Calculated properties

| Crystal | Space group | Case | measured | Method | Remark | Result |
|---|---|---|---|---|---|---|
| CdSr4Ge3 | #25 | - | - | DFT (r2SCAN) | - | theoretical band gap E_g 0.00 eV |
| BaGaO4B | #143 | - | - | hybrid DFT (HSE06) | - | theoretical E_g (direct) 5.59 eV |
| Na3Be4As4 | P-6m2 | - | - | DFT (PBE) | - | E_form -0.24 eV/atom |
| AgPtTh | #187 | - | - | DFT (r2SCAN) | - | volumetric mass density 13.29 g/cm³; E_coh 5.48 eV/atom; N(E_F) 0.849 per eV per atom |
| Rh2SbTe2 | #194 | - | - | DFT (r2SCAN) | - | E_form -0.45 eV/atom |
| LiPO3 | R-3 | - | LiPO3 (monoclinic, P2/c): formation enthalpy = -1254.8 kJ/mol (298 K) | r2SCAN+rVV10 | - | E_form -2.44 eV/atom |
| Cs3Nb(O2)4 | I-42m | - | - | DFT (r2SCAN) | - | ε_inf 2.81; lowest zone-center optical phonon frequency 41 1/cm; highest zone-centre vibrational frequency including the LO shift 908 1/cm |
| SnMgLu | #139 | - | - | r2SCAN+rVV10 | - | net magnetization 0.00 μB/atom |
| Be2CuBS4 | #121 | - | - | hybrid DFT (HSE06) | - | theoretical E_g (direct) 3.50 eV |
| Ag3TeI | Pmmn | - | - | r2SCAN+rVV10 | - | theoretical band gap E_g 0.00 eV |
| CaWO4 (calcium wolframate) | #13 | - | CaWO4 (tetragonal, I41/a): bulk modulus = 80.54 GPa (293 K, Hill average of measured adiabatic single-crystal elastic constants) | a learned potential, Reuss's bound at 300 K, on a structure that the potential relaxed and DFT didn't | - | MLFF Reuss bound on the bulk modulus at room temperature 63.9 GPa |
| PbSr | #63 | - | - | r2SCAN+rVV10 | - | volumetric mass density 6.84 g/cm³; ΔE vs. competing phases -62 meV atom⁻¹; E_coh 3.24 eV/atom; N(E_F) 0.34 per eV per atom |
| HgSc3O | #221 | - | - | DFT (r2SCAN) | - | net magnetization 0.00 μB/atom |
| Ti2O2F | #139 | - | - | DFT (r2SCAN) | - | volume per atom 10.4 Å3/atom |
| LiI (lithium iodide) | #186 | - | - | r2SCAN+rVV10 | - | Fröhlich α_e 1.23; electron Fröhlich polaron binding energy E_pol 52.4 meV; dimensionless Fröhlich parameter α (holes) 2.56; large-polaron binding energy E_p (holes) 111.3 meV; average energy of the polar LO modes 42 meV; ε_static (polaron model input) 4.8 |
| TaNbTe2I2 | Cm | - | - | r2SCAN+rVV10 | - | theoretical E_g (direct) 0.63 eV |
| Ag2I3Br4 | R-3m | wavelength: 288, thickness: 10 | - | DFT (r2SCAN) | - | minimum plasma energy over polarizations 1.11 eV; width of the transparency window above the lowest plasmon 0.60 eV; R(288 nm) 23 %; plasmonic figure of merit −ε′/ε″ at 288 nm 0.00; CIE 1976 lightness (L*) 57; color coordinate a* 5 |
| cristobalite-type boron arsenate | - | - | - | r2SCAN, static, by perturbation theory | - | powder-averaged static SHG coefficient 2.45 pm/V; max. static d_eff (all polarizations parallel) 3.35 pm/V |
| Ba2AsCl | #156 | - | - | r2SCAN+rVV10 | - | theoretical band gap E_g 1.33 eV |
| InBiTe2 | #166 | - | - | hybrid DFT (HSE06) | - | volumetric mass density 7.12 g/cm³; ΔE vs. competing phases 63 meV atom⁻¹ |
| Na3H3O2 | #44 | - | - | DFT (r2SCAN) | - | volume per atom 10.9 Å3/atom |
| Sn2Mg4Li | #123 | - | - | DFT (PBEsol) | - | volumetric mass density 3.51 g/cm³; N(E_F) 0.37 per eV per atom |
| YCu2Si2 | I4/mmm | pair: Cu Si | - | PET-MAD scaled to r2SCAN, in a cluster expansion on structures that the potential relaxed and DFT didn't | or higher | onset temperature of the fully disordered phase (DFT-scaled ML-potential cluster expansion) 4000 K |
| Sb3AsO2S4 | #4 | - | - | r2SCAN+D4 | or more | effective electron mass m_n* in the direction of largest mass 50 mₑ |
| Sc2CBr2 | #166 | - | - | rev-vdW-DF2 | - | theoretical band gap E_g 0.65 eV |
| SrZrAs2O8 | I-4 | temperature: 300 | - | Boltzmann equation in PET-MAD (on a structure that the potential relaxed and DFT didn't) | - | directionally averaged lattice contribution to the thermal conductivity at room temperature (MLFF + BTE) 4.90 W/(m·K); lattice contribution to the thermal conductivity at room temperature, maximum over all directions (Boltzmann transport, machine-learnt potential) 5.70 W/(m·K); lattice contribution to the thermal conductivity at room temperature, minimized over direction (Boltzmann equation, ML interatomic potential) 3.40 W/(m·K); max/min LTC anisotropy at room temperature (MLIP-BTE) 1.69; average lattice thermal conductivity without isotope scattering at room temperature from the Boltzmann transport equation with a machine-learned interatomic potential 4.90 W/(m·K); MLIP-BTE average phonon linewidth normalized by frequency at room temperature 1.6 % |
| Sn2Li | #123 | - | - | r2SCAN, from the optical spectrum | - | plasma frequency of the conduction electrons 8.65 eV |
| Y5Sr2As4 | #164 | - | - | DFT (r2SCAN) | - | volumetric mass density 4.42 g/cm³; ΔE vs. competing phases 48 meV atom⁻¹; E_coh 4.52 eV/atom; N(E_F) 0.26 per eV per atom |
| Li3AgCr2O8 | P-4 | no spin | - | DFT (r2SCAN) | - | volumetric mass density 3.21 g/cm³; E_coh 4.52 eV/atom |
| KIrTe2 | P-3m1 | element: Te | - | a learned potential, harmonic, on a structure that the potential relaxed and DFT didn't | - | frequency of the softest zone-centre optic mode with a machine-learning interatomic potential (negative when imaginary) 96 1/cm; MLIP highest zone-center phonon frequency without the non-analytical correction 191 1/cm; phonon ω_min over cell-doubling q (ML potential, < 0 if imaginary) 28 1/cm; frequency of the most unstable phonon mode with a machine-learned interatomic potential (negative, or 0 if all modes are stable) 0 1/cm; upper limit of the phonon spectrum predicted by an ML potential 191 1/cm; mean phonon frequency ⟨ω⟩ (MLIP) 133 1/cm |
| BeLuF5 | #85 | - | - | DFT (r2SCAN) | - | ΔE vs. competing phases 44 meV atom⁻¹ |
| NH4GeF3 | #160 | - | - | DFT (r2SCAN) | - | volumetric mass density 1.64 g/cm³; E_coh 3.67 eV/atom |